Computed values

| compound | space group | system | method | result |
|---|---|---|---|---|
| SiC$_3$ | R3m | N on the C site (next to 3 C and 1 Si), under -0.75% of biaxial strain in the (0001) plane ({111} on the underlying cubic axes), 1 in 21 | PBEsol | total spin magnetic moment of the cell 0.969 μ_B; largest atomic spin magnetic moment 0.304 μ_B |
| Hf$_2$MnAs$_2$ (hafnium manganese arsenide) | Cm | - | LDA | net spin moment 0.42 Bohr magnetons per atom |
| YAl5N6 | C2/m | - | PBE | effective mass of electrons 0.39 m_e |
| rock-salt ScS(110) | Fm-3m | 3.6 Å film | r2SCAN | mean NN distance 2.452 angstrom; geometric slab thickness excluding atomic radii 2.218 angstrom; shortest nearest-neighbor distance 2.452 angstrom |